First-principles data

[DFT-PBE] orthorhombic Cs2Au2Zr2PN3 (Fmm2): calculated minimum direct band gap = 1.002 eV
[DFT-PBEsol] YScIn2N4 (Pmmm), +3% uniaxial strain along [001]: volume = 12.9 Å³ per atom